Simulation summary

When cubic Mn<sub>8</sub>N (Fm-3m, cubic) is calculated with DFT-LDA (remark: doubtful: the cell isn't fully relaxed), the net spin moment is 0.03 μB per atom.